Computed values

TaSbO$_5$ in Cc (temperature: 300) was studied in Boltzmann equation in the hybrid HSE06, where its direction-averaged lattice thermal conductivity κ$_{lat}$ at 300 K from the HSE06 phonon BTE equals 13.79 W/mK, its κ$_L$ along the lowest-κ$_L$ direction (HSE06, 300 K) equals 9.20 W/mK, its ratio of maximum to minimum directional lattice thermal conductivity at 300 K from the Boltzmann transport equation with HSE06 equals 1.94, its average phonon linewidth as a percentage of frequency at 300 K from a BTE calculation at the HSE06 level equals 1.20 % and its coherence fraction κ$_C$/κ$_L$ at 300 K (HSE06, BTE) equals 2.00 %.

wakefieldite (yttrium vanadate) (temperature: 300) was studied in Boltzmann equation in the hybrid HSE06, where its direction-averaged lattice thermal conductivity κ$_{lat}$ at 300 K from the HSE06 phonon BTE equals 8.94 W/mK, its smallest principal value of the HSE06 BTE lattice thermal conductivity tensor at 300 K equals 7.72 W/mK, its ratio of maximum to minimum directional lattice thermal conductivity at 300 K from the Boltzmann transport equation with HSE06 equals 1.48, its average phonon linewidth as a percentage of frequency at 300 K from a BTE calculation at the HSE06 level equals 1.85 % and its coherence fraction κ$_C$/κ$_L$ at 300 K (HSE06, BTE) equals 5.33 %. Experiment gives it a thermal conductivity of 7 W/(m K) (single crystal, along a, undoped, approximate literature average).

Within Boltzmann equation in the hybrid HSE06, V$_3$HfO$_8$ in Pc (temperature: 300) (remark: without scattering by spins) is found to have a direction-averaged lattice thermal conductivity κ$_{lat}$ at 300 K from the HSE06 phonon BTE of 3.69 W/mK, a smallest principal value of the HSE06 BTE lattice thermal conductivity tensor at 300 K of 3.15 W/mK and a ratio of maximum to minimum directional lattice thermal conductivity at 300 K from the Boltzmann transport equation with HSE06 of 1.39.

CuLiO$_2$ in P6$_3$/m (temperature: 300) was studied in Boltzmann equation in the hybrid HSE06, where its direction-averaged lattice thermal conductivity κ$_{lat}$ at 300 K from the HSE06 phonon BTE equals 25.62 W/mK, its smallest principal value of the HSE06 BTE lattice thermal conductivity tensor at 300 K equals 2.49 W/mK, its ratio of maximum to minimum directional lattice thermal conductivity at 300 K from the Boltzmann transport equation with HSE06 equals 28.88, its average phonon linewidth as a percentage of frequency at 300 K from a BTE calculation at the HSE06 level equals 1.97 % and its coherence fraction κ$_C$/κ$_L$ at 300 K (HSE06, BTE) equals 1.62 %.